Calculated properties

B$_{2}$H$_{10}$LiN$_{2}$Na [#2], sulfur-on-nitrogen substitution, Wyckoff position 2i (0.11, 0.76, 0.14), chemical potentials set by the decomposition products by r²SCAN with HSE06 band edges => midgap formation energy 2.59 eV
FRhS [#156], phosphorus-on-sulfur substitution, optimal growth conditions for forming the defect by r²SCAN+rVV10 with HSE06 band edges => midgap formation energy 4.32 eV
Ba$_{6}$Ga$_{2}$O [#14], (10$\bar{1}$)-oriented surface, top layer Ba, then Ba and Ba by r2SCAN => surface energy per unit area 0.4 J/m2
Bi12SiO20 [I23], N on O's site, site 8c at 0.2 0.2 0.2 by r²SCAN with HSE06 band edges (remark: further charges may be stable) => PL FWHM (300 K, electron capture, initial charge 0) 0.57 eV
BN [F-43m], C on B's site next to S on N's site by r2SCAN (remark: C_B–S_N(-2) can rearrange into a lower defect; C_B–S_N(-2) has rearranged away from the named sites; C_B–S_N can rearrange into a lower defect) => metastable (-1/-2) level relative to the valence band maximum 4.78 eV
C$_{2}$PuW [#62], (100)-oriented surface, top layer C, then C and PuW by r2SCAN => surface energy per unit area 2.6 J/m2
HfAu4In [C2/m], (20-1) surface, ending in half a plane of Au2In over HfAu2 by r2SCAN => WF 4.3 eV
CdAlSbS [R3m] by r²SCAN+rVV10 with HSE06 band edges => p-type doping limit above the VBM 0.17 eV, n-type Fermi-level limit below the conduction band edge 0.06 eV
Al4Sb3As [P-43m], (210) surface, ending in half a plane of Al over 2 Sb, from the bulk band edges by r²SCAN+rVV10 => EA 4.0 eV
O$_{3}$SrZr [#62], vacancy on the oxygen sublattice, 4c site (0.48, 0.25, 0.57) by r²SCAN with HSE06 band edges (remark: further charges may be stable) => emission FWHM at 300 K for hole capture in charge state +1 0.64 eV
S$_{3}$SeZn$_{4}$ [#215], vacancy on the selenium sublattice by r²SCAN with HSE06 band edges => (+2/0) level relative to the valence band maximum 1.50 eV, (+2/0) level's depth below the conduction band minimum 1.53 eV, (0/-1) level relative to the valence band maximum 2.69 eV, (0/-1) level's depth below the conduction band minimum 0.34 eV, (-1/-2) level relative to the valence band maximum 2.72 eV, (-1/-2) level's depth below the conduction band minimum 0.31 eV
LiSe$_{2}$Tb [#166], (10$\bar{1}$4)-oriented surface, top layer LiSe2Tb, then LiSe2Tb, from the bulk band edges by r2SCAN (remark: 4f levels left out) => EA 3.3 eV
delta-CW, dilute magnesium-on-tungsten substitution by r2SCAN (remark: with a chemical potential of -0.35 eV for the replaced atom) => impurity solution energy relative to its pure element 3.65 eV
As$_{4}$Ga$_{3}$In [#215], oxygen-on-arsenic substitution, optimal growth conditions for forming the defect by r²SCAN+rVV10 with HSE06 band edges => E$_{form}$ at the VBM (q = +1) 1.47 eV, E$_{form}$ at the VBM (q = 0) 2.33 eV, E$_{form}$ at the VBM (q = -1) 2.85 eV
GeB3 [Imma], (011) surface, ending in 2 B over GeB3, from the bulk band edges by r2SCAN => EA 4.3 eV
cuprite (Cu$_{2}$O), vacancy–hydrogen complex (V$_{O}$–H$_{i}$) by HSE06 (remark: the atom fills the vacancy) => (+1/-1) level relative to the valence band maximum 1.31 eV, (+1/-1) level's depth below the conduction band minimum 0.72 eV
CuGd$_{3}$S$_{7}$Si [#173], (10$\bar{1}$0)-oriented surface, top layer S, then S and Gd by r2SCAN => Gd magnetic moment (topmost sites, within atomic spheres) 6.93 μB
chalcopyrite CuGaS$_{2}$ [#122], (110)-oriented surface, top layer CuGaS$_{2}$, then CuGaS$_{2}$, from the bulk band edges by HSE06 => ionization potential (IP) 6.0 eV
Si2N2O, P migration by the interstitial mechanism, orthorhombic, charge -1 by CCSD(T) embedded in RPA+ (remark: this method missed its lab check) => migration energy E$_{m}$ parallel to [0 0 1] 1.25 eV
Nb$_{2}$O$_{9}$Sr$_{4}$ [#176], lanthanum-on-strontium substitution, Wyckoff position 2b at (0, 0, 0) by r²SCAN with HSE06 band edges => ZPL position for hole capture by a center of charge 0 4.32 eV, structural relaxation energy after a defect of charge 0 captures a hole 1.04 eV, mean phonon energy of the q → q + 1 hole-capture transition with q = 0 68 meV, lower bound on the Huang–Rhys factor S for hole capture in charge state 0 15.4, classical barrier ΔE$_{b}$ for non-radiative hole capture in the 0 charge state 2.57 eV, E$_{em}$ (radiative h⁺ capture, initial charge 0) 3.27 eV
N$_{2}$Sr$_{2}$Zn [#139], (110)-oriented surface, top layer N2Sr2Zn, then N2Sr2Zn, from the bulk band edges by r2SCAN => ionization potential (IP) 3.3 eV
Cd$_{4}$SSe$_{3}$ [#31], selenium-on-cadmium antisite defect, at (0, 0.83, 0.48), Wyckoff 2a by r²SCAN+rVV10 with HSE06 band edges (remark: further charges may be stable) => N$_{unpaired}$ (q = +2) 0.00, N$_{unpaired}$ (q = +1) 1, N$_{unpaired}$ (q = 0) 0.00, N$_{unpaired}$ (q = -2) 0.00
Al$_{2}$CS [#122], (101)-oriented surface, top layer half a plane of S, then Al, from the bulk band edges by r2SCAN => EA 4.1 eV
AsInS$_{3}$ [#36], nickel-on-arsenic substitution by r²SCAN+rVV10 with HSE06 band edges => N$_{unpaired}$ (q = +1) 0.00, N$_{unpaired}$ (q = 0) 1, N$_{unpaired}$ (q = -1) 2, N$_{unpaired}$ (q = -3) 2
CdCsH$_{5}$Rb$_{2}$ [#140], rubidium-on-cesium antisite defect, in equilibrium with the competing phases the host would decompose into by r²SCAN with HSE06 band edges => E$_{form}$ at the VBM (q = +2) -1.80 eV, E$_{form}$ at the VBM (q = +1) -0.46 eV, E$_{form}$ at the VBM (q = 0) 0.05 eV
BaMg$_{2}$Sb$_{2}$ [#164], hydrogen interstitial, optimal growth conditions for forming the defect by r²SCAN+rVV10 with HSE06 band edges => E$_{form}$ at the VBM (q = +1) 1.14 eV, E$_{form}$ at the VBM (q = -1) 1.96 eV
Ba$_{2}$HfO$_{4}$ [#139], hydrogen interstitial by r²SCAN with HSE06 band edges => (+1/-1) level relative to the valence band maximum 3.23 eV, (+1/-1) level's depth below the conduction band minimum 1.62 eV
AgCdCuS$_{4}$Si [#82], (001)-oriented surface, top layer Ag (out of AgCu), then 2 S and, on the other side, top layer Cu (out of AgCu), then 2 S by r2SCAN => average surface formation energy 0.35 J/m2, tensile surface stress averaged over both faces and all in-plane directions 0.1 N/m
FeKNa$_{2}$O$_{3}$ [#62], (001)-oriented surface, top layer 2 Na, then O, from the bulk band edges by HSE06 => EA 0.2 eV
half-Heusler GaPtTa, boron-on-gallium substitution, optimal growth conditions for forming the defect by r²SCAN with HSE06 band edges => midgap formation energy 3.03 eV
4H-AlN, beryllium-on-aluminum substitution, 2b site (1/3, 2/3, 0.25) by r²SCAN with HSE06 band edges (remark: further charges may be stable) => N$_{unpaired}$ (q = 0) 1, N$_{unpaired}$ (q = -1) 0.00
B1 SrTe, hydrogen interstitial by HSE06 => (+1/-1) level relative to the valence band maximum 1.28 eV, (+1/-1) level's depth below the conduction band minimum 1.17 eV